Computed values

trigonal indium gallium aluminum nitride InGa4AlN6 in P3, -1.5% [0001] uniaxial strain; HSE12s; theoretical smallest valence-to-conduction band gap at the same k-point 3.235 eV; median of the optical transition energies 9.209 eV
RhSbS in Pmn21, +1.5% uniaxial strain along [100]; HSE06 hybrid DFT; theoretical smallest valence-to-conduction band gap at the same k-point 1.599 eV
triclinic C28H24N2O4S4 in P-1, P = 1 GPa; optB88-vdW; theoretical smallest valence-to-conduction band gap at the same k-point 1.223 eV
monoclinic ordered Cd0.75Hg0.25Se in Pm, -3.6% biaxial strain in (100), no Poisson relaxation; PBE0; theoretical smallest valence-to-conduction band gap at the same k-point 1.853 eV